Simulation summary

## Ag5Cu3 (P4/mmm, tetragonal)
PBEsol results
formation energy: 0.04 eV per atom

## Sr2SH2 (I4/mmm)
HSE06 results
formation energy: -1.20 eV per atom

## La4O4Se3 (Amm2, orthorhombic)
r2SCAN results
formation energy: -3.13 eV per atom

## Pb3S4Sr (Cmmm, orthorhombic)
r2SCAN results
formation energy: -1.14 eV per atom

## SnSi2Ge (Cm)
r2SCAN results
formation energy: 0.10 eV per atom

## Pb2Ge3C (Imm2)
HSE06 results
formation energy: 0.56 eV per atom

## Au2Pt (I4/mmm, tetragonal)
r2SCAN results
formation energy: 0.03 eV per atom

## LiAgIn2Se2S2 (C2)
r2SCAN results
formation energy: -0.83 eV per atom

## Y3PdGa2 (P4/mmm)
LDA results
remark: doubtful: it includes the strain energy of another functional's geometry
formation energy: -0.71 eV per atom

## LaNRh2Si2 (I4/mmm, tetragonal)
vdW-DF3-opt1 results
formation energy: -1.21 eV per atom

## AlAsIn3Sb3 (Pm, monoclinic)
MACE-MPA-0 (machine-learned potential) results
formation energy: -0.15 eV per atom

## Cd2O3Zn (Cc, monoclinic)
PBEsol results
formation energy: -1.15 eV per atom

## KSrP (F-43m)
RPA@r2SCAN results
formation energy: -0.80 eV per atom

## Cu3PY (P4mm, tetragonal)
HSE06 results
remark: doubtful: it includes the strain energy of another functional's geometry
formation energy: -0.57 eV per atom

## GePtZr (P21/m, monoclinic)
PET-OMat-S (machine-learned potential) results
formation energy: -0.57 eV per atom

## Ag2Ga2SSe3 (C2, monoclinic)
PET-OMat-S (machine-learned potential) results
formation energy: -0.47 eV per atom

## KRbS6 (C2/m, monoclinic)
r2SCAN results
formation energy: -0.49 eV per atom

## Al2AsBi2Ga (P3m1, trigonal)
HSE06 results
remark: doubtful: it includes the strain energy of another functional's geometry
formation energy: -0.14 eV per atom

## Co3CuNbTa (R3m, rhombohedral)
r2SCAN results
formation energy: 0.03 eV per atom

## As3Mg2P (Cmc21, orthorhombic)
PBEsol results
formation energy: -0.19 eV per atom

## Al4NP2As (Amm2)
r2SCAN results
formation energy: -0.67 eV per atom

## BaYPt2 (P4/mmm)
r2SCAN+SOC results
formation energy: -1.00 eV per atom

## NbO4Sc (C2/m, monoclinic)
LDA results
remark: doubtful: it includes the strain energy of another functional's geometry
formation energy: -3.46 eV per atom

## Al2As4BGa (Amm2, orthorhombic)
r2SCAN results
formation energy: -0.30 eV per atom